DFT results

At the PBEsol level, monoclinic Cu4Co2SiGeO10 [Cm, no. 8] (remark: doubtful) shows a volume of 11.3 A^3/atom.
According to PBEsol, orthorhombic LaBi2Sb2(100) [Cmcm, no. 63] (9.0 Å thick layer) has an E_vac − EF of 3.82 eV.
According to rev-vdW-DF2, a Fe_Co center (site 2 of 2) in tetragonal Ti2IrCo2PtAl2 [P-4m2, no. 115] (x_Fe = 25%) has a near-Fermi-level density of states (DOS, window half-width ≈ 0.4 eV) of 0.595 states/eV per atom, a degree of spin polarisation around EF of 24.55 %, a net spin magnetisation per cell of 4.295 μB and a largest single-site spin moment (m_max) of 1.021 μB.
According to PET-OMAD-S (machine-learned potential), cubic Sr2NH [Fd-3m, no. 227] has a formation energy per atom of -0.71 eV/atom.
According to LDA, orthorhombic Cd2ZnSSe2(110) [Cmc2_1, no. 36] (18.6 Å thick layer) has an ionization potential of 5.60 eV.
At the HSE06+D3(BJ) level, a sheet of Au2SbF8 [C2/m] (2 layers) (remark: doubtful: the k-mesh, or the interpolation on it, may be too coarse) shows an E_vac − EF of 8.18 eV.
According to mTASK, trigonal Ag2HfCl6 [P-31m, no. 162] (remark: doubtful) has a hole eff. mass (directional harmonic avg.) of 2.400 m_0.
According to PBEsol, hexagonal Ti4SnC2Se [P-6m2, no. 187] has a wavenumber of the lowest-lying optical phonon at the Brillouin zone centre (negative if imaginary) of 81.63 cm⁻¹.
At the HSE06 level, the (010) surface of TeO2 [Fdd2] (13.2 Å film) shows an ionization potential of 6.76 eV.
According to PBEsol, a V_Cs⁰ center in trigonal Cs2MgCrH6 [P-3m1, no. 164] (30-atom supercell, referenced to the pure elements) has a formation energy E_f of 1.10 eV.
At the r2SCAN level, Li substituting for Ga in chalcopyrite CuGaTe2 [I-42d] (1 in 8) shows a ΔE_sub of -0.23 eV.
At the PBEsol level, a Sb_Pb center in tetragonal Sr4PbO5 [I4, no. 79] (1-in-4 replacement) (remark: doubtful: this method may have relaxed the cell to another structure than the given one) shows a calculated widest band gap in the vicinity of the Fermi level of 2.370 eV.
At the HISS level, cubic ZrAg2In(110) [Fm-3m, no. 225] (4.7 Å thick layer) shows a calculated VBM–CBM gap of 0.00 eV.
At the r2SCAN level, Sc6Ru5Ge [Immm] shows a lattice parameter a of 4.516 Å, a b lattice parameter of 6.508 Å, a unit cell dimension c of 13.56 Å, a calculated density of 7.064 g/cc, an avg. NN distance rNN of 2.753 Å and a shortest nearest-neighbor distance of 2.727 Å.
According to SCAN+rVV10, monoclinic Rh3Sn4(100) [C2/m, no. 12] (12.5 Å thick layer) has an E_vac − EF of 4.37 eV.
At the HISS level, the (010) surface of Mg2GeSiO6 [P21/c] (7.6 Å film) shows an E_vac − E_CBM of 2.73 eV.